Calculated properties

AgInS2 (No. 33), mobile holes (h⁺) by HSE06 with spin–orbit coupling => Seebeck coefficient S at T = 600 K and doping concentration 1e+18 cm⁻³ 670 μV K⁻¹, Seebeck coefficient S at T = 600 K and doping concentration 1e+19 cm⁻³ 472 μV K⁻¹, Seebeck coefficient S at T = 600 K and doping concentration 1e+20 cm⁻³ 283 μV K⁻¹, Seebeck coefficient S at T = 600 K and doping concentration 1e+21 cm⁻³ 119 μV K⁻¹